Simulation summary

Formula, Space group, System, Method, Remark, Result
BaSi6, Cmcm, -, r2SCAN, -, T_c (μ* = 0.10) 5.5 K; T_c (μ* = 0.16) 2.5 K
rock salt holmium monobismuthide, -, p-type conduction, HSE06, -, absolute Seebeck coefficient S(T = 600 K) at doping level N = 1e+18 cm⁻³ -10 uV/K; absolute Seebeck coefficient S(T = 600 K) at doping level N = 1e+19 cm⁻³ -10 uV/K; absolute Seebeck coefficient S(T = 600 K) at doping level N = 1e+20 cm⁻³ -8 uV/K; absolute Seebeck coefficient S(T = 600 K) at doping level N = 1e+21 cm⁻³ 9 uV/K
ZnSiP, "C2/m, no. 12", electrons as charge carriers, HSE06 with spin–orbit coupling, -, peak relaxation-time-normalized power factor at 300 K 17 ×10¹⁰ W/(m K² s); peak relaxation-time-normalized power factor at 600 K 51 ×10¹⁰ W/(m K² s); peak relaxation-time-normalized power factor at 900 K 89 ×10¹⁰ W/(m K² s)
Ag2TeSe2S, "Cc, no. 9", p-type conduction, HSE06 with spin–orbit coupling, -, absolute Seebeck coefficient S(T = 300 K) at doping level N = 1e+18 cm⁻³ 525 uV/K; absolute Seebeck coefficient S(T = 300 K) at doping level N = 1e+19 cm⁻³ 330 uV/K; absolute Seebeck coefficient S(T = 300 K) at doping level N = 1e+20 cm⁻³ 155 uV/K; absolute Seebeck coefficient S(T = 300 K) at doping level N = 1e+21 cm⁻³ 51 uV/K
CrRhGeO6, P42nm, at 300 K, r2SCAN+U, -, cubic anharmonic force as a percentage of the harmonic force at classical thermal displacements 12; percent 4-phonon contribution to τ⁻¹ of heat-carrying phonons 2; percentage contribution of tunneling to thermal conductivity 1
FeB-type HfSi, Pnma, at 600 K, r2SCAN, -, cubic anharmonic force as a percentage of the harmonic force at classical thermal displacements 17; percent 4-phonon contribution to τ⁻¹ of heat-carrying phonons 16; percentage contribution of tunneling to thermal conductivity 0.00
BaSrMgAs2, "Cmc21, no. 36", at a temperature of 300 K, r2SCAN+rVV10, -, lattice thermal conductivity along the a axis 3.3 W/m-K; b-axis lattice thermal conductivity 1.8 W/m-K; κ_lat (c axis) 2.5 W/m-K
CaPtP, "Pmc21, no. 26", electrons as charge carriers, r2SCAN with spin–orbit coupling, "The undoped crystal's own electrons and holes change the coefficient by 10 μV/K or more up to 10²⁰ per cm³ at 300 K, up to 10²⁰ at 600 K and up to 10²¹ at 900 K, and the second set's often at heavier doping and lower temperature too. Those values hang on the overlap, and on giving electrons and holes the same relaxation time. r2SCAN can close a real gap. HSE06 gives these bands no gap", peak relaxation-time-normalized power factor at 300 K 7.9 ×10¹⁰ W/(m K² s); peak relaxation-time-normalized power factor at 600 K 24 ×10¹⁰ W/(m K² s); peak relaxation-time-normalized power factor at 900 K 34 ×10¹⁰ W/(m K² s)